MoPAs (Cmc21)
functional: PBEsol
V/N: 15 Å^3/atom

MgY8S4 (I4/m)
functional: PBEsol
V/N: 25 Å^3/atom